First-principles data

Within r2SCAN, HfTaNb14 (space group Cmmm) is found to have a width of hyperbolic range of 0.00 eV and a mean interband ε2 from 800 to 2500 nm of 30. LaPd2SnBi intermetallic (space group P4/nmm, No. 129) was studied in r2SCAN, where its width of hyperbolic range equals 0.00 eV and its mean interband ε2 from 800 to 2500 nm equals 24.